DFT results

InBN2 (space group No. 115), -3% (001) biaxial strain / PET-OMat-S (machine-learned potential) / E_strain 19.64 meV per atom / ⟨σ∥⟩ (tension positive) -10.59 GPa